Computed values

formula	system	method	remark	result
F-terminated Si(100)-(2×1) (one F per dimer atom)	one impact of a neutral 25 eV Ar atom, incident along the normal, on a line that passes 1.31 Å from Si 2.5 Å below the top and 0.63 Å from Si 3.9 Å below the top, slab at 0 K, depths below the host's highest atom, negative above it	r2SCAN molecular dynamics	one trajectory, not a mean	depth of the projectile (at 524.6 fs) 3.61 Å
bare monoclinic HfO2(-111)	one impact of a neutral 25 eV He atom, incident along the normal, aimed at a point 0.1 Å from the highest Hf atom, on a line that passes 1.69 Å from O at the top and 0.10 Å from Hf 0.9 Å below the top, slab at 0 K, depths below the host's highest atom, negative above it	r2SCAN molecular dynamics	one trajectory, not a mean	depth of the projectile (at 13.4 fs) -1.28 Å; depth of the projectile (at 15.4 fs) -1.92 Å; depth of the projectile (at 17.3 fs) -2.56 Å
pristine tungsten (110) surface	one impact of a neutral 5 eV H atom, launched straight down at a 0 K slab, toward a spot 0.1 Å from the highest W atom, on a line 0.10 Å from a top W and 1.48 Å from another W 2.1 Å below the top, depths counted down from the highest host atom, negative values lying above it	r2SCAN molecular dynamics	one trajectory, not a mean; leaves out the loss to the electrons, which may be larger	depth of the projectile (at 10.5 fs) -2.48 Å
pristine platinum (111) surface	one impact of a neutral 14.3 eV Xe atom, polar angle of incidence 45°, impact parameters of 1.63 Å and 1.95 Å with respect to two first-layer Pt atoms, surface temperature 0 K, depth counted downward from the top host atom	r2SCAN molecular dynamics	one trajectory, not a mean	depth of the projectile (at 1.3 fs) -4.40 Å; depth of the projectile (at 16.5 fs) -3.91 Å; depth of the projectile (at 30.6 fs) -3.45 Å; depth of the projectile (at 44.7 fs) -2.98 Å; depth of the projectile (at 59 fs) -2.53 Å; depth of the projectile (at 73.5 fs) -2.08 Å
free sheet of graphene	one impact of a neutral 25 eV Ar atom, incident at 90° to the surface plane, undeflected path 1.10 Å from one C and 1.11 Å from a second, both in the topmost layer, target temperature 0 K, depth increasing inward from the highest host atom	r2SCAN molecular dynamics	one trajectory, not a mean	depth of the projectile (at 72.3 fs) -1.72 Å; depth of the projectile (at 95.7 fs) -2.36 Å